Calculated properties

Task: estimate the DFT (PBE) result for antimony at the silicon position (Sb_Si) in H₂ZnSiO₄ (space group Pm) (1 out of 4) (remark: doubtful: it includes the strain energy of another functional's geometry).
Answer: substitution energy 4.61 eV

Task: estimate the DFT (PBE) result for silicon at the gallium position (Si_Ga) in ordered In₀.₇₅Ga₀.₂₅P (space group R3m) (1 out of 4).
Answer: substitution energy 1.19 eV